DFT results

HSE06 predicts that LiSbTeO6 (P-31c, trigonal) has a theoretical smallest valence-to-conduction band separation at the same k-point of 4.57 eV.
strained cells' levels (r2SCAN, without spin-orbit coupling) predicts that diarsenic triselenide (Pnma, orthorhombic) has a deformation potential constant E_1 for electrons of 2.6 eV.
Meep, on r2SCAN gives Sc6IrZnO (F-43m, cubic) a wire-grid polarizer extinction ratio at 248 nm of 26.9 dB and a transmission of the wire grid at 248 nm of 46 %.
PBEsol gives Y3GeN (P4/mbm, tetragonal) (remark: the magnetic order is undecided) a net magnetization of 0.1 μ_B/atom.
r2SCAN gives TiVGaC (P-3m1) an enthalpy of formation of -0.7 eV/atom.
r2SCAN gives Fe5Ir7 (Cmmm, orthorhombic) a net magnetization of 0.2 μ_B/atom.
r2SCAN gives V3Au2 (I4/mmm, tetragonal) a net magnetization of 0.0 μ_B/atom.
r2SCAN gives ZrGe2O6 (Pbcn, orthorhombic) a theoretical band gap of 3.7 eV.